{"compound": "Sc5Ni9Si7", "space_group": "P-6", "method": "r2SCAN", "reflectivity (450 nm) [%]": 48, "reflectivity (550 nm) [%]": 52, "reflectivity (633 nm) [%]": 53, "reflectivity (650 nm) [%]": 53}
{"compound": "ScZr2", "space_group": "Cmcm", "method": "r2SCAN", "reflectivity (450 nm) [%]": 59, "reflectivity (550 nm) [%]": 60, "reflectivity (633 nm) [%]": 59, "reflectivity (650 nm) [%]": 59}
{"compound": "A15 V3As", "space_group": "Pm-3n", "method": "r2SCAN", "reflectivity (450 nm) [%]": 61, "reflectivity (550 nm) [%]": 63, "reflectivity (633 nm) [%]": 63, "reflectivity (650 nm) [%]": 63}
{"compound": "MgW4Ir5", "space_group": "P4/mmm", "method": "r2SCAN", "reflectivity (450 nm) [%]": 57, "reflectivity (550 nm) [%]": 58, "reflectivity (633 nm) [%]": 58, "reflectivity (650 nm) [%]": 58}